non-crystalline In–Ga–Zn oxide with [In]:[Ga]:[Zn] = 3:1:1, In atom (neighbours O at 2.06, 2.13, 2.13, 2.14 and 2.19 Å; nearest metal In at 3.13 Å; 2.26 Å from the defect) at an O vacancy (charge +2; the missing O was bonded to 2 In and 1 Ga; nearest metals Ga at 2.1 Å, In at 2.2 Å, In at 2.3 Å, In at 3.2 Å and Zn at 3.3 Å) by DFT-r2SCAN (remark: not checked against measurements; a learned potential made the glass; includes a lasting rearrangement of the glass; without the cell's charged background, about 0.2 eV higher per unit of positive charge; with the core hole its sign may differ) => In 1s binding energy shift without final-state effects, relative to the In average in the defect-free film 0.07 eV, In 1s BE shift (initial state only, same atom, defective minus pristine) 0.40 eV
bromellite (BeO), Cr_i defect by DFT-r2SCAN => closest chromium–beryllium distance, charge state -4 2.02 angstrom
gaseous Re(SiCl3)F5 by ωB97M-V//ωB97X-D3(BJ) => ground-state spin degeneracy 2S+1 2
rearranged form of amorphous HfO2 with F, recoil ejection of HfF from the surface, kick along the outward normal to the group HfF as a whole, which has 2 Hf-O and 3 Hf-F bonds to the surface and whose Hf lies 1.90 Å below the highest atom, 1.19 nm² cell at 0 K by RPBE on r2SCAN geometries (remark: not checked against measurements; a learned potential made the glass) => frozen-geometry removal energy E_rem of neutral HfF 17.78 eV
Ti2N [P42/mnm], Pd diffusing by the vacancy mechanism, on the Ti sublattice, in a pair with one Ti vacancy by DFT-r2SCAN => transition-state palladium magnetic moment 0 μ_B, relaxation volume at the saddle point -1.2 Å^3, minimum Pd-N distance at the transition state 2.12 angstrom
InP:C (F-43m, N_C = 3.1×10²⁰ cm⁻³, 1.56% of In sites), neutral dopant superlattice, lattice fixed at the undoped r2SCAN+rVV10 value, 3m site, without SOC by TASK on r2SCAN geometries (remark: not checked against measurements; another form is close in energy, and other methods may prefer it) => E_V(doped) − E_V(undoped) with the host cores aligned -0.004 eV, unfolded weight at the valence band edge E_v 81 %, proportion of the VBM wavefunction residing on C 0.8 %, E_v(minority spin) − E_v(majority spin) 0.027 eV
gas-phase ligand-exchange reaction SnHCl + SiH4 → SnH2 + SiH3Cl by ωB97X-D3(BJ) => new Sn–H bond length in the first product 1.76 angstrom, Mayer bond index for the Sn-H bond formed in the first product 0.97, charge on Sn in the first product from Hirshfeld population analysis 0.28 e, d(Si–Cl) of the new bond in the second product 2.05 angstrom, Mayer bond order (MBO) of the newly formed Si–Cl bond in the second product 1.13, Hirshfeld (stockholder) charge on the second product's Si atom 0.34 e
reaction 31/5 Ti5Si3(s) + Si3H8(g) → 27/5 Ti5Si4(s) + 4 TiH2(s) by r2SCAN+rVV10//rev-vdW-DF2 (remark: not checked against measurements) => reaction energy from total electronic energies -7.62 eV, Gibbs reaction energy at 200 °C, all gases at 1 bar each -5.86 eV, Gibbs reaction energy at 300 °C, all gases at 1 bar each -5.52 eV, Gibbs reaction energy at 400 °C, all gases at 1 bar each -5.17 eV
wurtzite GaN [P63mc], Mg on Ga's site by DD-RSH-CAM (remark: a charge may not be stable; this method missed its lab check) => (0/+) level relative to the valence band maximum 0.09 eV, (0/+) level's depth below the conduction band minimum 3.54 eV [expt.: GaN (P63mc): defect level below the conduction band 0.6 eV (for Mg, donor)]
amorphous Ta2O5 surface at a coverage of 4.7 OH per nm², C atom (bonded to H, N and C; one of 2 alike) of intact adsorbed pyridine, coverage 0.79 × 10¹⁴ cm⁻² by r2SCAN ΔSCF on r2SCAN+rVV10 geometries (remark: not checked against measurements; one small patch, and a learned potential made the glass; the surface is metastable, as it has a lower form) => CLS of C 1s relative to C bonded to H, N and C in gaseous pyridine (C5H5N) -0.91 eV, initial-state part of the C 1s shift (relative to C bonded to H, N and C in gaseous pyridine) 0.44 eV, final-state (screening) part of the C 1s shift (relative to C bonded to H, N and C in gaseous pyridine) -1.35 eV
pristine RuO2(110), ordered monolayer of the thiol C4H10S (R-SH → RS* + H*, R = butyl, H* on a surface anion), 3.4 molecules/nm², 2 per cell by rev-vdW-DF2 (remark: r2SCAN+rVV10's magnetism here may be an artefact; without spin, though the layer may be magnetic) => number of gauche dihedrals in the tail chains 0 per cell, average number of bonds formed with the substrate 1 per molecule, avg. bond length, adsorbate S to substrate Ru 2.33 angstrom
AlAs (F-43m) with S on 1.56% of the As sites (3.4×10²⁰ cm⁻³), periodic array of neutral dopants, at the undoped r2SCAN lattice, no spin-orbit coupling by HSE06 on r2SCAN geometries (remark: not checked against measurements) => E_V(doped) − E_V(undoped) with the host cores aligned -0.022 eV, unfolded weight at the valence band edge E_v 97 %, proportion of the VBM wavefunction residing on S 0.3 %, CBM energy of the doped crystal relative to the pristine CBM, after alignment at the host cores -0.046 eV, Bloch spectral weight of the CB edge 98 %, projection of the CBM state onto S 2.1 %
hydroxylated wurtzite ZnO(0001), with 5.6 bridging OH per nm², O atom (bonded to 2 H, and to Zn of the surface; donating 2 H bonds to O) of intact adsorbed H2O, coverage 0.92 per nm² by HSE06 ΔSCF on r2SCAN+rVV10 geometries (remark: not checked against measurements; the slab has an unscreened polarization field; a bond of the surface opens) => O 1s binding energy shift relative to O bonded to 2 H in gas-phase H2O -4.52 eV
hydroxylated monoclinic ZrO2(-111), with 4.5 bridging OH per nm², reaction O-H* + AlCl3 → O-AlCl2* + HCl (first ligand exchange), 1.33 nm² cell by HSE06-D3(BJ)//r2SCAN+rVV10 => computed energy gap of the unreacted thin slab including surface states 5.54 eV, E_HOMO (slab, vs. vacuum, before reaction) -7.23 eV, slab ε_LUMO referenced to the vacuum level (before reaction) -1.68 eV, computed HOMO–LUMO gap of the thin slab after reaction (including surface states, any gaseous by-product removed) 5.49 eV, energy of the slab's highest occupied state with respect to vacuum after reaction and desorption of any gaseous byproduct -7.74 eV, E_LUMO of the reacted slab vs. vacuum (any gas-phase product removed) -2.25 eV
a single Zr adatom on bare AlN(10-10) by DFT-PBEsol (remark: the same calculation in r2SCAN+rVV10 missed its lab check on barriers) => E_d (hopping, easiest direction) 1.157 eV, activation energy for surface diffusion by hopping, second-lowest-barrier direction 3.271 eV
gaseous OsCl, name: osmium monochloride by binary-encounter-Bethe (BEB) theory on G0W0 levels//ωB97X-D3(BJ) (remark: not checked against measurements) => k_iz (Maxwellian, T_e = 2 eV) 8.2e-16 m³/s, k_iz (Maxwellian, T_e = 3 eV) 4.9e-15 m³/s, k_iz (Maxwellian, T_e = 5 eV) 2.4e-14 m³/s, k_iz (Maxwellian, T_e = 10 eV) 9.9e-14 m³/s
intermediate of the gas-phase oxidative addition Rh(EtCp) + SiH2Cl2 → RhH(SiHCl2)(EtCp), spin triplet, original bonds retained alongside the new ones by ωB97X-D3(BJ) => scissile Si–H bond distance 1.88 angstrom, silicon-hydrogen bond order from Mayer analysis for the bond that the reaction breaks 0.34, distance between the Rh and Si atoms that become bonded in the reaction 2.29 angstrom, Rh-Si MBO (bond formed on reaction) 0.87, distance between the Rh and H atoms that become bonded in the reaction 1.61 angstrom, Rh-H MBO (bond formed on reaction) 0.64
F interstitial at the coincidence-site interface between θ-CuAl2(001) (Al-terminated) and WC-type TaN(0001) (Ta-terminated), solute coverage 1 atom per 1.08 nm², 3:15 coincidence cell, 15° rotation, TaN strained 0.1% and -3.7% by RPBE (remark: the same calculation in r2SCAN missed its lab check; an idealized interface, with no sites tried inside the TaN; the conductor would break within itself first; the fracture surfaces are metastable) => effect of solute on work of separation, per solute atom, Rice-Wang (positive = cohesion-enhancing, negative = embrittling), TaN-side fracture surface carrying the solute -1.21 eV
acac-covered Ir(100), 1.19 nm² cell, acac: acetylacetonate by rev-vdW-DF2 => Φ at 0.8 adsorbates per nm² 5.11 eV, q_Bader per adsorbate (average, 0.8 nm⁻²) -0.69 e, Φ at 1.7 adsorbates per nm² 4.67 eV, q_Bader per adsorbate (average, 1.7 nm⁻²) -0.73 e, Φ at 2.5 adsorbates per nm² 3.72 eV, q_Bader per adsorbate (average, 2.5 nm⁻²) -0.75 e
hafnon (HfSiO4), N_O–P_Si center, charge +1, Cs symmetry, atom: the defect's P, with 3 O and 1 N as neighbours by DFT-r2SCAN => on-site IFC along the stiffest principal axis (rest of the lattice fixed) 69.5 eV/Å², on-site force constant along the intermediate principal axis (all other atoms fixed) 54.5 eV/Å², lowest eigenvalue of the single-atom Hessian (all other atoms frozen) 49.9 eV/Å²
reaction HF + ZrF3(NH2) → NH3 + ZrF4 in aqueous solution, 1 M undissociated species in pure water, implicit solvent only by ωB97M-V/C-PCM//B3LYP-D4 (remark: checked against only a few measurements) => Gibbs free energy change for the reaction at 25 °C -104.1 kJ mol⁻¹
Ta4N5 [I4/m], O migration by the interstitial mechanism, in the fastest direction, along [001] by r2SCAN+rVV10 + harmonic transition-state theory on rescaled r2SCAN geometries and vibrations (remark: not checked against measurements; most of the impurity would be trapped at vacancies, so a measured diffusivity would be lower) => log₁₀[D(100 °C)/(m² s⁻¹)] -34.8, log₁₀[D(400 °C)/(m² s⁻¹)] -22.1, log₁₀[D(800 °C)/(m² s⁻¹)] -16.2, diffusion activation energy Q (from the slope of the Arrhenius plot at 400 °C) 2.11 eV, log₁₀[D₀/(m² s⁻¹)] at 400 °C -6.2
α-cristobalite SiO2(101) with 4.9 single silanols per nm², reaction O-GaEt2* + N2H4 → O-GaEt(NHNH2)* + C2H6 (co-reactant's ligand exchange; following O-H* + GaEt3 → O-GaEt2* + C2H6; the grafted Ga is bonded to one O and one OH of the surface), 1.63 nm² cell by HSE06-D3(BJ)//r2SCAN+rVV10 with a ωB97M-V cluster correction (remark: r2SCAN+rVV10 missed its lab check on barriers) => reaction barrier with respect to the adsorbed initial state 1.35 eV, ΔE‡ relative to separated reactants 0.24 eV, E(TS) − E(adsorbed products) 1.03 eV
non-crystalline In–Ga–Zn oxide with [In]:[Ga]:[Zn] = 1:4:1, O atom (bonded to 2 Ga and 1 Zn; 2.67 Å from the defect) at interstitial H (charge -1; as H on metal; nearest metals Ga at 1.6 Å, Ga at 2.1 Å, In at 3.1 Å, Ga at 3.3 Å and Ga at 3.4 Å) by DFT-r2SCAN (remark: not checked against measurements; a learned potential made the glass; usually not the lowest form at this charge; includes a lasting rearrangement of the glass; without the cell's charged background, about 0.2 eV higher per unit of positive charge; with the core hole its sign may differ) => O 1s binding energy shift without final-state effects, relative to the O average in the defect-free film 0.36 eV, O 1s BE shift (initial state only, same atom, defective minus pristine) -0.06 eV
GaAs, Ta_Ga defect, charge +1, spin 1/2, about D2d symmetry, nucleus: As with 4 Ga at 2.44 to 2.46 Å, 6.2 Å from the atom with the most spin, mean of 8 alike by DD-PBE0 on HSE06 geometries => ⁷⁵As nuclear quadrupole coupling constant 8.59 MHz, net spin within the atom's Voronoi cell 0.003 electrons
SiH2Cl2 adsorbed on Si-terminated C54-TiSi2(111) precovered with 5.9 I per nm², 1.36 nm² cell by rev-vdW-DF2 (remark: this method missed its lab check on clean surfaces; the surface itself rearranges; the layer rearranges into a lower form than its reference; an adsorbed state may be short-lived; it binds differently on the clean surface) => shift in adsorption energy vs. the clean surface (positive if weaker) 0.06 eV
diamond cubic Si [Fd-3m], S on Si's site next to Sb on Si's site, charge 0, spin 1/2, about C3v symmetry, nucleus: Si with 4 Si at 2.35 to 2.36 Å, 3.86 Å from the atom with the most spin, mean of 3 alike by PBEsol on HSE06 geometries (remark: the cell is far too small for this state; the isotropic part lacks core polarization) => ²⁹Si a_iso -15.4 MHz, A_dip(²⁹Si) (A∥ = A_iso + 2A_dip) -0.56 MHz
rhombohedral BaTiO3 [R3m], Mg_Ba defect by r2SCAN with HSE06 band edges (remark: a further charge may be stable) => lower end of the stable charge-state range 0.00 e
gaseous SnCp2, name: bis(cyclopentadienyl)tin by G0W0@ωB97X-D3(BJ)//ωB97X-D3(BJ) (remark: not checked against measurements) => negative of the energy of occupied level 8 relative to vacuum, counted from the highest, degenerate levels grouped 15.2 eV, negative of the energy of occupied level 9 relative to vacuum, counted from the highest, degenerate levels grouped 17.2 eV, negative of the energy of occupied level 10 relative to vacuum, counted from the highest, degenerate levels grouped 17.7 eV, negative of the energy of occupied level 11 relative to vacuum, counted from the highest, degenerate levels grouped 22.1 eV, negative of the energy of occupied level 12 relative to vacuum, counted from the highest, degenerate levels grouped 26.5 eV
cluster of 2 Re atoms on the clean (100) surface of distorted cubic TaN, not reacted with the substrate by r2SCAN+rVV10 (remark: this method missed its lab check; rests on an intact structure that is metastable against reacting with the surface; the slab's magnetism may be an artefact; a soft, vacancy-free slab, unlike the real crystal) => total energy difference, heaped or upright configuration minus flat-lying configuration 3.02 eV
amorphous Ga-Zn-O with Ga:Zn = 1:5, Ga atom (bonded to 4 O; 3.73 Å from the defect) at interstitial H (charge +1; as a hydroxyl; nearest metals Zn at 2.4 Å, Zn at 2.5 Å, Zn at 2.5 Å, Zn at 2.6 Å and Zn at 2.8 Å) by DFT-r2SCAN (remark: such values missed their lab check; a learned potential made the glass; includes a lasting rearrangement of the glass) => ⁷¹Ga quadrupole coupling constant (C_Q) -14.1 MHz, quadrupolar asymmetry parameter η_Q 0.52
amorphous In-Ga-Zn oxide (In:Ga:Zn = 1:3:2), Zn atom (bonded to 4 O; 3.33 Å from the defect) at interstitial H (charge +1; as a hydroxyl; nearest metals Ga at 2.4 Å, Zn at 2.6 Å, In at 3.0 Å, Ga at 3.1 Å and Zn at 3.3 Å) by LAK on r2SCAN geometries (remark: such values missed their lab check; a learned potential made the glass) => C_Q(⁶⁷Zn) 32.9 MHz